Calculations on GdAlO₃ perovskite(100) surface (space group No. 62) (8.0 Å film) with PBEsol yield a surface energy of 1.56 J/m².
With r2SCAN, we obtain for Ca₄Pt₄Si₃Ge (space group No. 146) a density of states within about 0.4 eV of the Fermi level of 0.254 states/eV per atom, a shear modulus (Hill average) of 19.42 GPa, a Young's modulus (Hill average) of 54.32 GPa, an energy of mixing from CaPtSi and CaPtGe in the P213 structure of -2.758 meV/atom, a Poisson's ratio (Hill average) of 0.398 and a longitudinal speed of sound in a polycrystal of 4.041 km/s.
Calculations on a neutral boron interstitial defect (Bᵢ) in Sr₂RuRhSi₂ (space group No. 115) (24-atom cell) with PBEsol yield a largest shift of a host atom of 1.219 Å.
Calculations on La substituting for Nb in Nb3S4 (space group P63/m) (1 in 12) with r2SCAN yield a substitution energy of -0.64 eV.
With optB86b-vdW, we obtain for L12 PdCu₃(311) surface (6.6 Å film) (remark: doubtful: it includes the strain energy of another functional's geometry) a surface energy of 1.93 J/m².
Calculations on the (010) surface of MnCoB2 (space group Pmc21) (7.9 Å film) with r2SCAN yield a magnetic moment of 0.96 μB per atom.
Calculations on a neutral S-on-Sn antisite (site 3 of 3) in TiSn3S8 (space group P3m1) (48-atom cell) with EV93 (remark: doubtful: the cells may differ in a second way, such as a distortion that only some of them made, so their differences needn't come from the stated change) yield a theoretical widest gap near the Fermi level of 0.817 eV and a theoretical gap between filled and empty levels of 0.817 eV.
Calculations on FePd6Zn5 (space group C2/m) with BEEF-vdW yield a theoretical band gap of 0.00 eV.
With MACE-MPA-0 (machine-learned potential), we obtain for Zr₂V₃Pt(101̄0) surface (space group No. 194) (4.4 Å film) a surface energy of 1.90 J/m².
With PBEsol, we obtain for CdHgTe2 (space group Pmn21) a mean distance from Hg to its 4 nearest neighbours of 2.831 Å.
Calculations on L12 MnPd₃(111) surface (space group No. 221) (6.7 Å film) with PBEsol yield a work function of 5.02 eV.
Calculations on a neutral Si vacancy (site 3 of 3) in SiSn (space group P2/m) (24-atom cell, Sn-rich) with MACE-MPA-0 (machine-learned potential) yield a formation energy of 0.36 eV.
Calculations on a bismuth atom occupying a copper lattice site (Bi_Cu) in Cu₂O (space group No. 224) (1 in 16) with r2SCAN+D3(BJ)-ATM (remark: doubtful: the moment doesn't fit the electron count, so bands are partly filled on this k-mesh) yield a net spin moment of the cell of 1.852 μB and a largest spin moment on one atom of 0.217 μB.
With PBEsol, we obtain for TiCoNiCu(110) surface (space group No. 99) (4.2 Å film) (remark: doubtful) a spin polarisation near the Fermi level of -22.10 % and a largest spin moment on one atom of 0.279 μB.
Calculations on an iodine atom occupying a sulfur lattice site (I_S) in V₂CS (space group No. 166) (1 in 7) with TM yield a density of states within about 0.4 eV of the Fermi level of 0.657 states/eV per atom.
Calculations on a nitrogen atom occupying a selenium lattice site (N_Se) in Pd₃Se (space group No. 63) (1 in 8) with PET-OMat-S (machine-learned potential) yield a substitution energy of 2.46 eV.
With HSE06, we obtain for a neutral In vacancy in FrTl2In (space group P21/m) (32-atom cell, from the pure elements) (remark: doubtful: it includes the strain energy of another functional's geometry) a formation energy of 0.32 eV.
With r2SCAN, we obtain for IrGe(100) surface (space group No. 62) (13.9 Å film) a surface energy of 2.23 J/m².
With r2SCAN, we obtain for a neutral Cr vacancy in WCr2 (space group Fd-3m) (24-atom cell) a density of states within about 0.4 eV of the Fermi level of 1.050 states/eV per atom.
Calculations on Mg8Ga (space group I4/mmm) with MACE-MPA-0 (machine-learned potential) yield a bulk modulus of 37 GPa.
With HISS, we obtain for Ba₄SSe₃(112̄0) surface (space group No. 166) (11.5 Å film) (remark: doubtful: it includes the strain energy of another functional's geometry) a surface energy of 0.69 J/m².
With LDA, we obtain for the (110) surface of Cs3IrH6 (space group Fm-3m) (12.7 Å film) an electron affinity of 1.71 eV.
Calculations on VNi₈ (space group No. 139) with MEAM (force field) yield an elastic constant C44 of 119.9 GPa, a Poisson's ratio (Hill average) of 0.279, a longitudinal speed of sound in a polycrystal of 6.176 km/s, a transverse speed of sound in a polycrystal of 3.419 km/s and an elastic Debye temperature of 503.6 K.
Calculations on KCuSe(112̄0) surface (space group No. 194) (6.2 Å film) with HSE06 yield a mean distance to the nearest neighbour of 2.594 Å, a distance between the film's outermost nuclei of 4.509 Å and a shortest distance between two atoms of 2.272 Å.